Computed values

## Lu11AgTa4O28 in P1
r2SCANh results
theoretical energy band gap: 1.88 eV

## Na2HgF4 in Fd-3m
r2SCAN+rVV10 results
CBM effective mass: 0.68 m0